Calculated properties

Cr1 Fe1 O6 Sr4 (C2/m, No. 12), ε = +1.6% along [001], all other strain components zero
functional: DFT (PBEsol)
magnetic moment: 0.13 μ_B/atom

Co1 H6 K2 Zn1 (P3̄m1, No. 164)
functional: DFT (PBEsol)
magnetic moment: 0.04 μ_B/atom

Mn2Pd2Ni3 (C2/m)
functional: vdW-DF
magnetic moment: 1.38 μ_B/atom

Mn1 O3 Pb2 (P3̄m1, No. 164), lattice parameters set to Ba₂MnO₃ values
functional: HSE06 hybrid DFT
magnetic moment: 0.83 μ_B/atom